Crystal	Method	Remark	Result
*PH₃ → *PH₂ + *H on t-MoSi₂(112) (tetragonal phase, Si-terminated)	rev-vdW-DF2	the saddle has no imaginary mode on a rigid slab	length of the breaking P-H bond in the transition state 1.53 Å; Bader charge on the adsorbate in the transition state (net) -0.10 e; ΔE_ZPE‡ for the forward reaction -0.03 eV
the reaction PH2* → PH* + H* on Co(0001)	rev-vdW-DF2	the saddle is mainly another motion than the bond's breaking	length of the breaking P-H bond in the transition state 1.46 Å; modulus of the imaginary harmonic frequency of the transition structure on a rigid slab 164 cm^-1; Bader charge on the adsorbate in the transition state (net) -0.15 e; ΔE_ZPE‡ for the forward reaction 0.05 eV